DFT results

| Formula | Symmetry | System | Method | Result |
|---|---|---|---|---|
| GeO₄Ti | P2/c | Nb incorporated on the Ti sublattice, 1 out of 4 | PBEsol | cell parameter a 4.482 Å; b-axis length 5.432 Å; c-axis lattice parameter 4.891 Å; mean dopant–neighbour distance over the 6 closest atoms 1.988 Å; per-atom volume change ΔV/V_0 2.236 % |
| Sr3In7Ga4 | P-1 | neutral Sr-on-In antisite (5-fold site), 28-atom cell | r2SCAN+rVV10 | DOS within ~0.4 eV of E_F 0.337 states/eV per atom |
| AuGa₆Y | P4/mmm | - | r2SCAN | DOS within ~0.4 eV of E_F 0.240 states/eV per atom |
| ordered Sn₀.₇₅Ge₀.₂₅O₂ | Immm | (010) facet, d_slab = 9.9 Å | HSEsol | calculated smallest valence-to-conduction band gap at the same k-point 2.008 eV |